amorphous In-Zn oxide (In:Zn = 5:1), O atom (bonded to 4 In; 3.35 Å from the defect) at an O vacancy (charge +2; the missing O was bonded to 3 In; nearest metals In at 2.5 Å, In at 2.6 Å, In at 2.6 Å, In at 3.4 Å and In at 3.4 Å)
functional: LAK on r2SCAN geometries
remark: such values missed their lab check; a learned potential made the glass
¹⁷O quadrupole coupling C_Q (eQV_zz/h): -2.67 MHz

a-InGaZnO (In:Ga:Zn = 1:4:1), O atom (bonded to 1 In, 1 Ga and 2 Zn at 1.85 to 2.41 Å), no defects, quench #4
functional: r²SCAN
remark: such values missed their lab check; a learned potential made the glass
¹⁷O quadrupole coupling C_Q (eQV_zz/h): 3.41 MHz
asymmetry parameter η of the electric field gradient tensor: 0.71

amorphous In-Ga oxide (In:Ga = 1:5), O atom (bonded to 3 Ga; 2.46 Å from the defect) at interstitial H (charge +1; as a hydroxyl; nearest metals Ga at 2.4 Å, Ga at 2.5 Å, Ga at 2.6 Å, Ga at 3.0 Å and Ga at 3.4 Å)
functional: LAK on r2SCAN geometries
remark: such values missed their lab check; a learned potential made the glass
¹⁷O quadrupole coupling C_Q (eQV_zz/h): 6.72 MHz

amorphous In-Ga oxide (In:Ga = 2:1), O atom (bonded to 3 In and 1 Ga at 2.00 to 2.21 Å), defect-free, quenched sample 7
functional: r²SCAN
remark: such values missed their lab check; a learned potential made the glass
¹⁷O quadrupole coupling C_Q (eQV_zz/h): -2.72 MHz
asymmetry parameter η of the electric field gradient tensor: 0.35

am-Ga2O3, O atom (bonded to 3 Ga at 1.85 to 1.95 Å) (the 4th highest in coupling of 4 such), no defects, quench #7
functional: r²SCAN
remark: such values missed their lab check; a learned potential made the glass
¹⁷O quadrupole coupling C_Q (eQV_zz/h): 5.27 MHz
asymmetry parameter η of the electric field gradient tensor: 0.33

amorphous In-Zn oxide (In:Zn = 2:1), O atom (bonded to 4 In at 2.12 to 2.21 Å), defect-free, quenched sample 3
functional: r²SCAN
remark: such values missed their lab check; a learned potential made the glass
¹⁷O quadrupole coupling C_Q (eQV_zz/h): 1.79 MHz
asymmetry parameter η of the electric field gradient tensor: 0.21

amorphous ternary oxide containing gallium and zinc in a mole ratio of 5 to 1, O atom (bonded to 3 Ga at 1.84 to 2.01 Å) (the lower in coupling of 2 such), no defects, quench #8
functional: HSE06 on r2SCAN geometries
remark: such values missed their lab check; a learned potential made the glass
¹⁷O quadrupole coupling C_Q (eQV_zz/h): 3.83 MHz

a-InGaZnO (In:Ga:Zn = 4:1:1), O atom (bonded to 3 In; 2.99 Å from the defect) at an O vacancy with one H 3.5 Å away (charge -1; as H on metal; the missing O was bonded to 2 In and 1 Ga; the metals nearest to the vacant site are In at 1.7 Å, In at 1.8 Å, In at 2.1 Å, In at 3.0 Å and In at 3.6 Å)
functional: HSE06 on r2SCAN geometries
remark: such values missed their lab check; a learned potential made the glass; it may ionize in a larger cell; metals trap two of the electrons, and in HSE06 such forms are almost never as stable as charge +1
¹⁷O quadrupole coupling C_Q (eQV_zz/h): 5.91 MHz

amorphous ternary oxide containing gallium and zinc in a mole ratio of 1 to 5, O atom (bonded to 3 Ga; 3.57 Å from the defect) at an O vacancy holding one H (charge -1; as H on metal; the missing O was bonded to 1 Ga and 3 Zn; nearest metals Ga at 1.6 Å, Zn at 1.8 Å, Zn at 2.1 Å, Zn at 2.7 Å and Ga at 3.2 Å)
functional: HSE06 on r2SCAN geometries
remark: such values missed their lab check; a learned potential made the glass; metals trap two of the electrons, and in HSE06 such forms are almost never as stable as charge +1
¹⁷O quadrupole coupling C_Q (eQV_zz/h): 4.71 MHz

amorphous ternary oxide containing gallium and zinc in a mole ratio of 1 to 1, O atom (bonded to 1 Ga and 3 Zn; 3.92 Å from the defect) at an O vacancy (charge 0; the missing O was bonded to 1 Ga and 2 Zn; nearest metals Ga at 1.5 Å, Zn at 1.6 Å, Zn at 1.7 Å, Zn at 3.5 Å and Zn at 3.6 Å)
functional: r²SCAN
remark: such values missed their lab check; a learned potential made the glass
¹⁷O quadrupole coupling C_Q (eQV_zz/h): -2.50 MHz
asymmetry parameter η of the electric field gradient tensor: 0.54

amorphous ternary oxide containing indium and zinc in a mole ratio of 1 to 2, O atom (bonded to 2 In and 3 Zn at 2.08 to 2.29 Å), no defects, quench #7
functional: r²SCAN
remark: such values missed their lab check; a learned potential made the glass
¹⁷O quadrupole coupling C_Q (eQV_zz/h): -2.58 MHz
asymmetry parameter η of the electric field gradient tensor: 0.69

amorphous ternary oxide containing indium and gallium in a mole ratio of 1 to 2, O atom (bonded to 1 In and 2 Ga; 3.05 Å from the defect) at an O vacancy (charge +2; the missing O was bonded to 3 In and 1 Ga; nearest metals In at 2.3 Å, In at 2.3 Å, Ga at 2.5 Å, In at 2.9 Å and Ga at 3.6 Å)
functional: LAK on r2SCAN geometries
remark: such values missed their lab check; a learned potential made the glass; includes a lasting rearrangement of the glass
¹⁷O quadrupole coupling C_Q (eQV_zz/h): 4.99 MHz

a-InGaZnO (In:Ga:Zn = 3:2:1), O atom (bonded to 2 Ga and 1 Zn at 1.86 to 1.93 Å), no defects, quench #7
functional: HSE06 on r2SCAN geometries
remark: such values missed their lab check; a learned potential made the glass
¹⁷O quadrupole coupling C_Q (eQV_zz/h): 5.18 MHz

amorphous Ga-Zn oxide (Ga:Zn = 2:1), O atom (bonded to 2 Ga and 1 Zn at 1.84 to 1.94 Å), defect-free, quenched sample 8
functional: r²SCAN
remark: such values missed their lab check; a learned potential made the glass
¹⁷O quadrupole coupling C_Q (eQV_zz/h): 4.39 MHz
asymmetry parameter η of the electric field gradient tensor: 0.54

a-InGaZnO (In:Ga:Zn = 2:3:1), O atom (bonded to 1 In and 2 Ga; 3.19 Å from the defect) at an O vacancy (charge 0; the missing O was bonded to 1 In and 2 Ga; nearest metals Ga at 1.5 Å, In at 1.9 Å, Ga at 2.4 Å, Ga at 3.3 Å and Ga at 3.7 Å)
functional: r²SCAN
remark: such values missed their lab check; a learned potential made the glass
¹⁷O quadrupole coupling C_Q (eQV_zz/h): 4.05 MHz
asymmetry parameter η of the electric field gradient tensor: 0.19

amorphous ternary oxide containing gallium and zinc in a mole ratio of 1 to 2, O atom (bonded to 2 Ga and 2 Zn; 2.58 Å from the defect) at interstitial H (charge -1; as H on metal; nearest metals Zn at 1.6 Å, Zn at 1.7 Å, Ga at 2.7 Å, Zn at 3.0 Å and Ga at 3.5 Å)
functional: LAK on r2SCAN geometries
remark: such values missed their lab check; a learned potential made the glass; usually not the lowest form at this charge; includes a lasting rearrangement of the glass
¹⁷O quadrupole coupling C_Q (eQV_zz/h): -2.03 MHz